When Au3PtSc4 (space group #229) is calculated with revTPSS, the ρ is 10.77 g/cm³ and the density of states at the Fermi level is 0.68 per eV per atom.
When Ga2SeTe (space group #186) is calculated with r²SCAN+rVV10, the net spin moment is 0.00 μB/atom.